Simulation summary

Crystal, Space group, Functional, Remark, Energy barrier for dissociating gaseous H2O on the surface (r²SCAN) [eV]
(210) HfCuGe surface, "Pnma, No. 62", r²SCAN, "on (210), with the saddle 0.59 eV below the gas", 0.00